Crystal; Symmetry; Theory; V/N [Å3/atom]
Hf5Sn2B8; P-3m1, No. 164; DFT-r2SCAN; 12
Hf5SnSb3; P63/mcm; DFT-r2SCAN; 21